crystal; symmetry; method; density [g/cm³]; energy above competing phases [meV/atom]; cohesive energy [eV/atom]
SrP₂Se₆; C2/m, No. 12; r2SCAN meta-GGA; 3.82; 117; 3.18
LaScHfO5; P21; r2SCAN meta-GGA; 6.67; 61; 7.35